Simulation summary

A-site-ordered perovskite NaCu3Ru4O12 was studied in r²SCAN, where its ΔE_f equals -1.14 eV atom⁻¹.
AlGeTe3 in P-31m, No. 162 was studied in r²SCAN+rVV10, where its density ρ equals 5.37 g cm⁻³, its E_hull (compound itself excluded from the hull) equals -2 meV atom⁻¹ and its atomisation energy per atom equals 3.36 eV atom⁻¹.